Computed values

Task: estimate the r2SCAN+rVV10 result for yttrium-doped tetragonal ZrO2 (space group P42/nmc) with Y on 6.25% of its cation sites and compensating vacancies on 1.56% of its O sites (0% biaxial strain relative to the polar phase's (001) plane, lowest-energy orientation for this phase, one Zr30Y2O63 SQS cell).
Answer: volume per cation site 34.13 Å³ and mean in-plane stress (positive if tensile) 2.1 GPa

Task: estimate the transition-state theory on CCSD(T)//PBE0-D3(BJ) result for the gas-phase reaction SnCl3(NEt2) → SnCl3(NHEt) + C2H4 (remark: not checked against measurements).
Answer: log10 of the high-pressure rate constant in s⁻¹ (200 °C) -16.9, log10 of the high-pressure rate constant in s⁻¹ (300 °C) -11.6 and log10 of the high-pressure rate constant in s⁻¹ (400 °C) -7.8

Q: What does PBEsol give for rutile-phase TiO2 containing 1 In and 1 P in place of Ti atoms per 8 formula units (single-domain Cm phase, lowest-energy configuration sampled, clamped at its stress-free lattice, 0 K, parent rutile axes ordered a ≤ b) (remark: the same calculation in r2SCAN+rVV10 missed its lab check; the cell is polar, so this may be a frozen ferroelectric's response; undoped rutile TiO2 comes out much too soft)?
A: The mean static permittivity is 106, the static permittivity along a is 122, the static permittivity along b is 122 and the static permittivity along c is 74.7.

Task: estimate the scalar-relativistic ωB97M-V result for an isolated system of one neutral magnesium atom and one neutral germanium atom (lowest-energy state found, with respect to the isolated atoms) (remark: not checked against measurements).
Answer: interaction energy (0.5 Å apart) 768.5 eV, interaction energy (0.6 Å apart) 454.0 eV, interaction energy (0.7 Å apart) 270.6 eV, interaction energy (0.8 Å apart) 161.0 eV, interaction energy (0.9 Å apart) 98.99 eV and interaction energy (1 Å apart) 63.53 eV

Q: What does CCSD(T)//ωB97X-D3(BJ) give for the gas-phase dissociation ZnEtI → ZnEt + I (remark: not checked against measurements)?
A: The bond dissociation energy at 0 K is 3.46 eV.

Q: What does transition-state theory on optB88-vdW//r2SCAN+rVV10 (no better than guessing on published processes) give for the initial uptake of methylsilane with no inhibitor on (100)-oriented Si substrate (2×1, every dimer atom bonded to one H) relative to an amorphous SiO2 substrate (4.1 OH/nm²) (P_prec = 10 Pa) (remark: r2SCAN+rVV10 missed its lab check on sticking probabilities; first steps on ideal surfaces, not a film's selectivity; one patch of a glass that a learned potential made; the limits are for a further step that takes 1 s or no time; the slab has a lower form; this approach missed its lab check on selectivity)?
A: The lower limit of log10 of the uptake rate on H-terminated Si over that on SiO2 (600 °C) is -5.1 and the upper limit of log10 of the uptake rate on H-terminated Si over that on SiO2 (600 °C) is -4.0.

Q: What does r²SCAN give for polar orthorhombic HfO2 whose cation sites are 6.25% Al and 6.25% Sc, with 3.12% of the O sites vacant to compensate (zero external stress, single Hf28Al2Sc2O62 SQS cell, concerted ferroelectric switching by O migration across the cation layers via Pbcm) (remark: the same calculation in r2SCAN+rVV10 missed its lab check; real films switch at far lower fields)?
A: The intrinsic coercive field from the path's steepest slope (forward) is 18.5 MV/cm and the intrinsic coercive field from the path's steepest slope (backward) is 15.4 MV/cm.

Task: estimate the RPBE//r2SCAN+rVV10 result for the etch reaction MgCl2(s) + H2(g) → MgHCl(g) + HCl(g) of bulk MgCl2 (space group R-3m) (remark: only r2SCAN+rVV10 has a lab check's verdict).
Answer: overall reaction energy per atom removed 3.25 eV

Task: estimate the transition-state theory on HSE06-D3(BJ)//r2SCAN+rVV10 result for the reaction N-H* + Hf(NMe2)4 → N-Hf(NMe2)3* + HNMe2 (first ligand exchange) on aminated monoclinic HfO2(001), with 3.8 bridging NH2 and 3.8 bridging OH per nm² (lateral cell area of 1.06 nm²) (remark: r2SCAN+rVV10 missed its lab check on barriers).
Answer: log10 of the rate constant of crossing the barrier in s⁻¹ (from the adsorbed state, 100 °C) 5.8, log10 of the rate constant of crossing the barrier in s⁻¹ (from the adsorbed state, 200 °C) 7.2, log10 of the rate constant of crossing the barrier in s⁻¹ (from the adsorbed state, 300 °C) 8.2 and log10 of the rate constant of crossing the barrier in s⁻¹ (from the adsorbed state, 400 °C) 8.9

Task: estimate the r2SCAN-D4//ωB97X-D3(BJ) result for the gas-phase dissociation Ge(CH2Ph)Cl3 → GeCl3 + CH2Ph (remark: not checked against measurements).
Answer: bond dissociation energy at 0 K 2.52 eV

Task: estimate the rev-vdW-DF2 result for Mo(OH)Cl4 adsorbed on Si-terminated Mo5Si3(110).
Answer: net Bader charge on the adsorbate -1.79 e, work function change on adsorption (one adsorbate per 1.01 nm²) 0.33 eV and highest harmonic wavenumber of the adsorbate 3505 cm-1

Task: estimate the rev-vdW-DF2 result for the elementary step CCHCHC(C)CHC* + * → CCHCHCCHC* + C* on Ru(0001) (remark: this method missed its lab check).
Answer: activation barrier from the adsorbed reactant 0.99 eV

Q: What does scalar-relativistic CCSD(T) give for an isolated pair of neutral Ni and Br atoms (lowest electronic state found, classical scattering by the repulsive part of the potential, by centre-of-mass energy) (remark: not checked against measurements)?
A: The momentum-transfer cross section (at 100 eV) is 3.62 Å², the momentum-transfer cross section (at 300 eV) is 2.32 Å² and the momentum-transfer cross section (at 1000 eV) is 1.30 Å².

Q: What does r²SCAN give for an Al interstitial (Al_{i}) in platinum dialuminide (space group Fm-3m) (remark: this method missed its lab check on diffusion in compounds)?
A: The migration barrier is 1.42 eV and the activation energy of diffusion, formation plus migration (stoichiometric crystal at 300 °C) is 1.92 eV.

Q: What does ωB97X-D3(BJ) give for the transition state of the gas-phase silylation Ir(Me-amd)(CO)2 + SiH4 → Ir(SiH3)(CO)2 + HMe-amd (singlet path, step 2 of 2; HMe-amd: N,N'-dimethylacetamidine, Me-amd: N,N'-dimethylacetamidinate)?
A: The H-N distance (bond that the reaction forms) is 1.60 Å and the H-N Mayer bond order (bond that the reaction forms) is 0.19.

Q: What does transition-state theory on optB88-vdW//r2SCAN+rVV10 give for the reaction SiMe3(NHSiMe3) → hmds* + H* (by N-H scission; SiMe3(NHSiMe3) = hexamethyldisilazane) on clean Cu(111) surface (at a gas pressure of 10 Pa, in a 0.88 nm² simulation cell) (remark: r2SCAN+rVV10 missed its lab check on sticking probabilities; assumes that the H is carried off; crowded by its periodic images; with estimated vibrations)?
A: The log10 of the net rate per site in s⁻¹, ignoring competing reactions (150 °C) is -12.2, the log10 of the net rate per site in s⁻¹, ignoring competing reactions (250 °C) is -10.0, the log10 of the net rate per site in s⁻¹, ignoring competing reactions (350 °C) is -8.5 and the log10 of the net rate per site in s⁻¹, ignoring competing reactions (450 °C) is -7.4.